r2SCAN+rVV10 gives the reaction MoCl5 → MoCl4* + Cl* at a full inhibitor layer of butylphosphonic acid (bound by BuPO3H2 + OH* → PC4H10O3* + H2O; 3.4 per nm²) on native oxide of molybdenum, modeled as amorphous MoO3 with 4.1 OH per nm² (slab cell with a surface area of 1.46 nm²) (remark: not checked against measurements; a product has no bond to the surface, and might desorb; a surface atom is drawn up, over an unknown barrier; may be too low, as electrons probably enter the slab's coarsely sampled conduction band; one patch of a glass that a learned potential made) a reaction energy from the separated reactants to the adsorbed products of -1.34 eV. r2SCAN+rVV10 gives methoxo(methyl)bis(methylcyclopentadienyl)hafnium adsorbed on Ru(0001) with a (2×2) overlayer of 0.25 ML O in hcp hollow sites (slab cell with a surface area of 1.01 nm²) (remark: crowded by its periodic images) a shortest distance from the molecule's Hf to the surface's O of 2.20 Å, a shortest distance from the molecule's O to the surface's Ru of 2.23 Å, a largest Hf-O bond stretch on adsorption of 15 % and a net Bader charge on the adsorbed molecule of 0.16 e. transition-state theory on r2SCAN+rVV10 gives tetrakis(dimethylamido)hafnium adsorbed on a full inhibitor layer of benzoic acid (bound by PhCOOH + OH* → C7H5O2* + H2O; 5.0 per nm²) on amorphous HfO2 surface bearing 6.7 OH groups per nm² (1.19 nm² surface unit cell, gas-phase pressure of 10 Pa) (remark: not checked against measurements; one patch of a glass that a learned potential made; with estimated vibrations) a log10(equilibrium coverage) of the molecularly adsorbed species at 250 °C, as a fraction of sites and with reactions neglected of -9.0. transition-state theory on rev-vdW-DF2//r2SCAN+rVV10 predicts that bis(ethylbenzene)molybdenum adsorbed on α-cristobalite SiO2(101) with 4.9 Si-H per nm² (1.63 nm² cell) (remark: not checked against measurements) has a common logarithm of k_des in s⁻¹ for the molecularly adsorbed species leaving intact at 150 °C of 12.9. r2SCAN+rVV10 predicts that the reaction [C4H10O3P]* + HfI4 → I* + [C4H10O3P]HfI3* at a full inhibitor layer of butylphosphonic acid (bound by BuPO3H2 → PC4H10O3* + ½ H2; 5.4 per nm²), less one molecule per cell, on bare Cu(111) (1.48 nm² cell) (remark: not checked against measurements; the reference layer relaxed to a lower form) has a reaction energy from the separated reactants to the adsorbed products of -0.58 eV. rev-vdW-DF2//r2SCAN+rVV10 predicts that RuO4 adsorbed on a full inhibitor layer of benzaldehyde (bound by benzaldehyde → benzaldehyde*; 2.2 per nm²) on clean TiN (100) facet (slab cell with a surface area of 1.78 nm²) (remark: not checked against measurements; its electronic state is in doubt) has a non-dissociative adsorption energy (negative if bound) of -5.41 eV. optB88-vdW//r2SCAN+rVV10 predicts that the reaction SiMe3(NMe2) → SiMe3* + NMe2* (SiMe3(NMe2) = (dimethylamino)trimethylsilane) on ZnO(0001) (wurtzite, hydroxylated, bridging OH 5.6/nm²) (slab cell with a surface area of 1.08 nm²) (remark: r2SCAN+rVV10 missed its lab check on barriers; a lower path may exist; an unconfirmed saddle; the polar slab has an unscreened field; the saddle may be that of another motion) has a saddle-point energy relative to the isolated reactants of -0.30 eV. transition-state theory on optB88-vdW//r2SCAN+rVV10 gives H2 adsorbed on amorphous Al2O3 with 7.2 OH per square nanometre, following O-H* + MoO2Br2 → O-MoO2Br* + HBr (1.11 nm² surface unit cell, gas-phase pressure of 10 Pa) (remark: not checked against measurements; one patch of a glass that a learned potential made; the slab has a lower form) a log10(equilibrium coverage) of the molecularly adsorbed species at 250 °C, as a fraction of sites and with reactions neglected of -7.6. r2SCAN+rVV10 gives the reaction O-[C5H13O2Si]* + HfCl4 → O-HfCl3* + [C5H13O2Si]Cl at a full inhibitor layer of trimethoxy(propyl)silane (bound by Si(nPr)(OMe)3 + H* → SiC5H13O2* + CH4O; 2.0 per nm²), less one molecule per cell, on amorphous WO3 slab with a surface OH density of 4.1 per nm², modeling the native oxide on tungsten (slab cell with a surface area of 1.46 nm²) (remark: not checked against measurements; one patch of a glass that a learned potential made) an overall reaction energy, separated reactants to separated products of 0.17 eV. transition-state theory on r2SCAN+rVV10 predicts that the reaction [C2H6N]* + WF6 → F* + [C2H6N]WF5 at a full inhibitor layer of bis(dimethylamino)dimethylsilane (bound by SiMe2(NMe2)2 → SiC4H12N* + C2H6N*; 1.3 per nm²) on clean W(110) surface (1.48 nm² surface unit cell, gas-phase pressure of 10 Pa) (remark: not checked against measurements; other bonds change too; with estimated vibrations) has an EA (Arrhenius) for volatile product desorption at 400 °C of 1.63 eV, a log10 of the frequency factor for desorption of the gaseous product in s⁻¹ at 400 °C of 19.6 and a log10 of the rate coefficient for desorption of the gaseous product in s⁻¹ at 400 °C of 7.4. transition-state theory on r2SCAN+rVV10 predicts that the reaction Ru(EtCp)2 → Ru(EtCp)* + EtCp* (Ru(EtCp)2 = bis(ethylcyclopentadienyl)ruthenium) on molybdenum (110) surface with an ordered (2×1) oxygen adlayer in three-fold hollows at half-monolayer coverage (1.12 nm² surface unit cell, gas-phase pressure of 10 Pa) (remark: this method missed its lab check on sticking probabilities; a higher saddle may lie on the way; crowded by its periodic images; with estimated vibrations) has a log10 of the pre-exponential factor for the reaction from the adsorbed state in s⁻¹ at 250 °C of 12.6. transition-state theory on optB88-vdW//r2SCAN+rVV10 predicts that MoCl5 adsorbed on H-covered Co(0001) (1 ML, fcc sites) (slab cell with a surface area of 0.84 nm²) (remark: not checked against measurements; a structure isn't fully relaxed; another reaction may be faster; the adsorbed molecule has a nearly broken bond) has a common logarithm of k_des in s⁻¹ for the molecularly adsorbed species leaving intact at 150 °C of 12.6. r2SCAN+rVV10 gives HfCl4 adsorbed on a full inhibitor layer of butylphosphonic acid (bound by BuPO3H2 → PC4H10O3* + ½ H2; 4.8 per nm²) on clean Pt(111) surface (slab cell with a surface area of 1.67 nm²) a closest approach of the molecule's Cl to any inhibitor H atom of 2.21 Å, a closest approach of the molecule's Hf to any inhibitor O atom of 2.24 Å, a z-position of the precursor Hf relative to the top heavy atom of the undisturbed layer of 1.8 Å and a net Bader charge on the adsorbed molecule of -0.02 e. transition-state theory on optB88-vdW//r2SCAN+rVV10 predicts that the reaction Mo(NMe2)3* + H2 → MoH(NMe2)2* + HNMe2 (with further changes of bonds) on hydroxylated monoclinic ZrO2(-111), with 4.5 bridging OH per nm², carrying the product of O-H* + Mo(NMe2)4 → O-Mo(NMe2)3* + HNMe2 (1.33 nm² surface unit cell, gas-phase pressure of 10 Pa) (remark: not checked against measurements; a barrierless path may exist; a structure isn't fully relaxed; the precursor's own reaction is doubtful) has a log10 of the back-reaction rate constant in s⁻¹ at 250 °C of 7.5. optB88-vdW//r2SCAN+rVV10 predicts that the reaction Si-H* + RuCp2 → Si-Ru(C5H5)* + CpH (RuCp2 = bis(cyclopentadienyl)ruthenium) on H-terminated Si(110) (one H per top-layer Si atom) (slab cell with a surface area of 1.25 nm²) (remark: not checked against measurements; other bonds change too) has an overall reaction energy, separated reactants to separated products of 0.92 eV. transition-state theory on optB88-vdW//r2SCAN+rVV10 predicts that the reaction [C5H7O2]* + Hf(NMe2)4 → NMe2* + [C5H7O2]Hf(NMe2)3* (Hf(NMe2)4 = tetrakis(dimethylamido)hafnium) at a full inhibitor layer of acetylacetone (enol) (bound by Hacac → C5H7O2* + H*; 2.6 per nm²) on bare C54 TiSi2(001) surface (1.57 nm² surface unit cell, gas-phase pressure of 10 Pa) (remark: not checked against measurements; from a constrained structure, not a true saddle; the slab has a lower form; with estimated vibrations) has a lg(k/s⁻¹) for the reaction starting from the adsorbed state, 250 °C of -10.2. transition-state theory on r2SCAN+rVV10 predicts that HfCl4 adsorbed on a full inhibitor layer of (dimethylamino)trimethylsilane (bound by SiMe3(NMe2) → SiC5H14N* + ½ H2; 1.9 per nm²), less one molecule per cell, on bare cubic TaN(100), distorted (1.54 nm² cell) (remark: not checked against measurements; its electronic state is in doubt; the ideal slab's distortion is peculiar to this cell; with estimated vibrations) has an Arrhenius desorption activation energy of the intact molecule at 250 °C of 3.15 eV, a base-10 logarithm of the Arrhenius A factor for non-dissociative desorption in s⁻¹ at 250 °C of 18.0, a common logarithm of k_des in s⁻¹ for the molecularly adsorbed species leaving intact at 150 °C of -19.6, a common logarithm of k_des in s⁻¹ for the molecularly adsorbed species leaving intact at 250 °C of -12.4 and a common logarithm of k_des in s⁻¹ for the molecularly adsorbed species leaving intact at 350 °C of -7.5. optB88-vdW//r2SCAN+rVV10 predicts that the reaction HfCl4 → HfCl3* + Cl* at a full inhibitor layer of (dimethylamino)trimethylsilane (bound by SiMe3(NMe2) + H* → SiC3H9* + C2H7N; 2.8 per nm²) on wurtzite CoO(0001) with 5.7 bridging OH per nm² (a model of cobalt's native oxide) (1.40 nm² cell) (remark: not checked against measurements; this method nearly closes the oxide's gap) has a saddle-point energy relative to the isolated reactants of 1.17 eV, an Ea from the adsorbed state of 1.61 eV and a change in transition-state energy on inhibition, inhibited minus uninhibited, most favourable site on each surface of 3.72 eV. transition-state theory on rev-vdW-DF2//r2SCAN+rVV10 predicts that the reaction Ru(C5H5)* + H2 → RuH* + CpH on AlN(0001), with NH2 on three in four of the top Al atoms and NH3 on the rest, carrying the product of N-H* + RuCp2 → N-Ru(C5H5)* + CpH (1.00 nm² surface unit cell, gas-phase pressure of 10 Pa) (remark: not checked against measurements; a structure isn't fully relaxed; an approximate top, which may be no true saddle; the polar slab has an unscreened field; the reference surface relaxed to a lower form; the saddle covers only part of the step) has a kB T² d ln k/dT for the reaction from the adsorbed state at 250 °C of 1.66 eV, a lg(k/s⁻¹) for the reaction starting from the adsorbed state, 250 °C of -5.3, a log10 of the back-reaction rate constant in s⁻¹ at 250 °C of 9.2 and a log10 of the forward rate per site in s⁻¹ at 250 °C, ignoring the reverse reaction of -12.8. transition-state theory on r2SCAN+rVV10 gives the reaction hexyne → C6H10* (in which the surface's O-H bond parts; hexyne = 3-hexyne) on Ru(0001) surface covered by disordered RuO2 with 3.8 OH/nm² (Ru native-oxide model) (1.57 nm² surface unit cell, gas-phase pressure of 10 Pa) (remark: this method missed its lab check on sticking probabilities; one patch of a glass that a learned potential made; the saddle covers only part of the step) a kB T² d ln k/dT for the reaction from the adsorbed state at 250 °C of 1.17 eV, a log10 of the pre-exponential factor for the reaction from the adsorbed state in s⁻¹ at 250 °C of 13.8, a lg(k/s⁻¹) for the reaction starting from the adsorbed state, 250 °C of 2.6, a log10 of the back-reaction rate constant in s⁻¹ at 250 °C of -14.8 and a log10 of the reaction probability at 250 °C of -3.8.